Computed values

La4Mn2NiO10 (space group I4/mmm, No. 139) by DFT (r2SCAN) → net magnetic moment 0.6 μB/atom
CoAg (space group P-6m2) by DFT (PBE) → net magnetic moment 0.9 μB/atom
MnTe2 (space group Pa-3, No. 205), +3% biaxial strain parallel to (110) by LAK → net magnetic moment 1.2 μB/atom
FePd6Pt (space group Cmcm, No. 63) by DFT (PBEsol) → net magnetic moment 0.6 μB/atom
BaAgV2F11 (space group I4/m) by DFT (r2SCAN) → net magnetic moment 0.1 μB/atom
Fe3Mn3Pb2 (space group P-6m2, No. 187), in the Mn3Fe3Sn2 lattice by DFT-LDA → net magnetic moment 1.3 μB/atom
KFeTe2 (space group C2/c), +3% biaxial strain in the (010) plane, other dimensions held by hybrid DFT (HSE06) → net magnetic moment 0.0 μB/atom
Fe9CoPd2 (space group P4/mmm), +0.75% biaxial strain in the (001) plane by DFT-LDA → net magnetic moment 2.1 μB/atom
B2 AuTi (space group Pm-3m, No. 221) by TPSS (remark: doubtful) → net magnetic moment 0.5 μB/atom
TiCo (space group Pm-3m) by DFT (PBEsol) (remark: doubtful) → net magnetic moment 0.4 μB/atom
O4RuTa (space group P2_1/c, No. 14) by DFT-LDA → net magnetic moment 0.0 μB/atom
O6Pb2RuTi (space group Pmm2, No. 25), +0.8% biaxial strain parallel to (001) by hybrid DFT (HSE06) → net magnetic moment 0.2 μB/atom
face-centered cubic Co, -0.5% biaxial strain parallel to (110) by DFT (PBE) → net magnetic moment 1.6 μB/atom; vs experiment: unstrained Co (fcc, Fm-3m): saturation moment per atom = 1.7 μB (bulk phase value)
HfNbO8Ti2 (space group Pm, No. 6), [100], [010] shear strain component = +1.2% by RPBE → net magnetic moment 0.1 μB/atom
PtNi6 (space group C2/m), spins ferromagnetic by DFT (PBEsol) → net magnetic moment 0.6 μB/atom
Cl3Mn (space group R-3, No. 148) by rev-vdW-DF2 → net magnetic moment 1.0 μB/atom
InVCSn (space group P3m1), at 0.5 GPa by DFT (PBEsol) → net magnetic moment 0.1 μB/atom
Eu3Pd7C2 (space group R-3m) by PBE+U → net magnetic moment 1.8 μB/atom
Mn3O7Sn (space group P2_1/m, No. 11) by DFT (r2SCAN) → net magnetic moment 0.9 μB/atom
FeGe2LaPd (space group F222, No. 22), -0.8% biaxial strain parallel to (001) by DFT (PBEsol) → net magnetic moment 0.0 μB/atom
CoF4Fe (space group Cmmm, No. 65), -2.4% uniaxial strain parallel to [010] by hybrid DFT (HSE06) → net magnetic moment 0.2 μB/atom
NiO (space group P6_3/mmc, No. 194) by DFT (PBE) → net magnetic moment 0.8 μB/atom
Bi2MnNi (space group P-3m1, No. 164) by DFT (r2SCAN) → net magnetic moment 1.1 μB/atom
Co3Li4O8Ta (space group R-3m, No. 166), -4.5% uniaxial strain parallel to [0001] by r2SCAN+rVV10 → net magnetic moment 0.6 μB/atom